DFT results

With r²SCAN, we obtain for SrTaNO2 [I4cm] a hole eff. mass (directional harmonic avg.) of 0.504 m_e and a highest Gamma-point phonon wavenumber of the calculated cell of 935.1 cm-1. With r²SCAN, we obtain for CdSrS₂O₈ [R3̄, #148] (remark: doubtful) a hole eff. mass (directional harmonic avg.) of 3.091 m_e. With r²SCAN, we obtain for BeCuAuSiSe4 [I-4] a hole eff. mass (directional harmonic avg.) of 0.262 m_e and a highest Gamma-point phonon wavenumber of the calculated cell of 492.7 cm-1. Calculations on RbCuTe [P63/mmc] with GGA-PBEsol yield a hole eff. mass (directional harmonic avg.) of 0.162 m_e, a shear modulus (VRH average) of 19.41 GPa, an E_Hill of 48.57 GPa, an elastic stiffness constant C11 of 83.19 GPa and an elastic stiffness constant C12 of 33.84 GPa. With MS2, we obtain for NaRbSb₂S₄ [C2, #5] a hole eff. mass (directional harmonic avg.) of 0.831 m_e. Calculations on MnCs₂F₂Cl₄ [I4/mmm, #139] with GGA-PBEsol (remark: doubtful) yield a hole eff. mass (directional harmonic avg.) of 1.467 m_e. With MN12-L, we obtain for B₂Al₂P₃As [P3m1, #156] a hole eff. mass (directional harmonic avg.) of 0.377 m_e. With rMGGAC, we obtain for Y₂GeBr₂ [R3̄m, #166] a hole eff. mass (directional harmonic avg.) of 0.869 m_e. Calculations on RbCsSbF₅ [Amm2, #38] with GGA-PBEsol (remark: doubtful) yield a hole eff. mass (directional harmonic avg.) of 7.780 m_e. Calculations on HfH₂SeS [C2/m, #12] with r²SCAN+D3(BJ) (remark: doubtful) yield a hole eff. mass (directional harmonic avg.) of 0.312 m_e. With GGA-PBEsol, we obtain for AlGe₂Sb [I4̄2d, #122] (remark: doubtful: the gap is so narrow that the bands may be inverted) a hole eff. mass (directional harmonic avg.) of 0.046 m_e. With AK13, we obtain for PbZnS2 [Pmn21] a hole eff. mass (directional harmonic avg.) of 0.432 m_e. Calculations on BAl₄As₄Sb [Imm2, #44] with LDA (remark: doubtful) yield a hole eff. mass (directional harmonic avg.) of 0.354 m_e. With OFR2, we obtain for RbTlIn₂Cl₄ (rubidium thallium indium chloride) [P2/m, #10] (remark: doubtful) a hole eff. mass (directional harmonic avg.) of 0.409 m_e. Calculations on Mg2ZnBN3 [P63/mmc] with r²SCAN yield a hole eff. mass (directional harmonic avg.) of 0.469 m_e. With r²SCAN, we obtain for Li₂LaBiTe₄ (lithium lanthanum bismuth telluride) [P2/m, #10] a hole eff. mass (directional harmonic avg.) of 0.301 m_e.